We ran r²SCAN on an O atom (bonded to 2 In and 2 Zn; 2.19 Å from the defect) at an O vacancy (charge +2; the missing O was bonded to 1 In and 2 Zn; nearest metals Zn at 2.2 Å, In at 2.2 Å, Zn at 2.2 Å, Zn at 2.5 Å and Zn at 2.8 Å) in amorphous In-Zn oxide (In:Zn = 1:3) (remark: not checked against measurements; a learned potential made the glass; without the cell's charged background, about 0.2 eV higher per unit of positive charge; with the core hole its sign may differ) and found that its initial-state O 1s binding-energy shift (relative to its element's mean in the defect-free film) is 0.31 eV and its initial-state O 1s binding-energy shift (relative to the same atom without the defect) is 0.21 eV.
We ran r²SCAN on an O atom (bonded to 3 In; 3.43 Å from the defect) at an O vacancy with one H 4.1 Å away (charge -1; as H on metal; the missing O was bonded to 1 In and 2 Ga; the metals nearest to the vacant site are In at 1.6 Å, In at 1.6 Å, In at 2.9 Å, In at 3.2 Å and Ga at 3.5 Å) in amorphous indium-gallium oxide (2:1 In:Ga) (remark: not checked against measurements; a learned potential made the glass; metals trap two of the electrons, and in HSE06 such forms are almost never as stable as charge +1; without the cell's charged background, about 0.2 eV higher per unit of positive charge; with the core hole its sign may differ) and found that its initial-state O 1s binding-energy shift (relative to its element's mean in the defect-free film) is -0.63 eV and its initial-state O 1s binding-energy shift (relative to the same atom without the defect) is -0.05 eV.